Calculated properties

- PN<sub>2</sub>F<sub>5</sub> (Immm): HSE06+D3 density ρ 2.144 g/cm3, mean nearest-neighbour (NN) spacing 1.473 Å, unit-cell edge length a 3.558 Å, average P-site bond length (6 nearest neighbors) 1.633 Å